Calculated properties

formula	case	functional	net atoms-in-molecules (AIM) charge of the adsorbate [e]	change in work function due to adsorption [eV]	largest harmonic frequency of the adsorbed species [cm-1]
HCOO adsorbed on Mo(110) already carrying 3.6 PF<sub>3</sub> adsorbates per square nanometre	1.12 nm² cell	rev-vdW-DF2	-1.19	0.12	3030
H<sub>2</sub>O<sub>2</sub> coadsorbed with EtCp on Ir(111) (EtCp preadsorbed at 1.9 nm⁻²)	1.61 nm² cell	rev-vdW-DF2	-0.08	0.12	3294